According to DD-PBE0 on HSE06 geometries, a pair made of N on the O site and Ca on the Zr site (N_{O}–Ca_{Zr}) in monoclinic zirconia (charge +2, spin 1/2, on the O site with 3 Zr at a mean 2.09 Å, about C1 symmetry, nucleus: Zr with 7 O at 2.04 to 2.32 Å, 3.12 Å from the atom with the most spin) (remark: the isotropic part lacks core polarization) has a b(⁹¹Zr) (axial hf coupling, A∥ = a + 2b) of -2.27 MHz. At the HSE06 level, a pair made of an O vacancy defect and Y on the Zr site (Vac_{O}–Y_{Zr}) in ordered Hf0.5Zr0.5O2 in Pc (polar orthorhombic phase, Hf and Zr in alternate (001) planes, charge +2, spin 1/2, on the O site with 1 Hf and 2 Zr at a mean 2.11 Å, about C1 symmetry, nucleus: Zr with 7 O at 2.02 to 2.27 Å, 3.07 Å from the atom with the most spin) (remark: the isotropic part lacks core polarization) shows a b(⁹¹Zr) (axial hf coupling, A∥ = a + 2b) of -0.27 MHz.